Computed values

monoclinic Nd5Ir2 in C2/c, monoclinic, neutral Nd-site vacancy, Nd-rich limit; r²SCAN; ΔEf 2.17 eV
cubic CCTO (CaCu3Ti4O12) in Im-3, cubic, neutral O-site vacancy, O-rich limit; r²SCAN; ΔEf 3.69 eV
monoclinic ordered Ga0.75Al0.25N in Pm, monoclinic, neutral Ga-site vacancy, Ga-rich limit; r²SCAN; ΔEf 7.46 eV
monoclinic In3AsSe3 in Cm, monoclinic, neutral Se-site vacancy, Se-rich limit; r2SCAN+rVV10; ΔEf 1.22 eV
monoclinic Mg3Au6In in P21/m, monoclinic, neutral Mg-site vacancy, Mg-rich limit; r²SCAN; ΔEf 1.16 eV
hexagonal KSnAs in P63mc, hexagonal, neutral Sn-site vacancy, Sn-rich limit; r2SCAN+rVV10; ΔEf 2.47 eV
cubic La3YO6 in Ia-3, cubic, neutral O-site vacancy, O-rich limit; HSE; ΔEf 6.40 eV
orthorhombic Ni5GeO4(BO3)2 in Pnma, orthorhombic, neutral O-site vacancy, O-rich limit; r2SCAN+U; ΔEf 4.97 eV
Y3Ni6Pb5 in Immm, neutral Ni vacancy, Ni-rich; r²SCAN; ΔEf 0.16 eV
Ca2Pd2Cd in Immm, neutral Ca vacancy, Ca-rich; r²SCAN; ΔEf 2.43 eV
monoclinic ScIn(PO4)2 in C2/m, monoclinic, neutral O-site vacancy, O-rich limit; HSE; ΔEf 4.17 eV
orthorhombic Mn2V3O8 in Pca21, orthorhombic, neutral O-site vacancy, O-rich limit; r2SCAN+U; ΔEf 3.80 eV